Simulation summary

formula; symmetry; case; theory; remark; work function [eV]
PtCoTi2Si2(010) surface; No. 11; slab thickness = 5.6 Å; DFT (PBEsol); -; 4.64
CaMn2Pb2; I4/mmm; (100) surface, 9.0 Å film; DFT (PBE); not the ground state; 3.81
Tl2WCl6; Fm-3m; (111) surface, 11.6 Å film; DFT-LDA; -; 4.70
chromium diselenide; -; atomically thin sheet; r2SCAN meta-GGA; -; 6.09
TaZrS4; -; neutral vacant Zr site in a sheet, 36-atom supercell; PW91; -; 5.45
nisbite (nickel diantimonide); -; (010)-oriented surface, slab thickness = 15.7 Å; r2SCAN+rVV10; -; 4.65
TiW; Cmmm; (100) surface, 9.4 Å film; r2SCAN meta-GGA; -; 3.82
TiMo2Si6; C222; (001) surface, 19.5 Å film; DFT-LDA; -; 4.74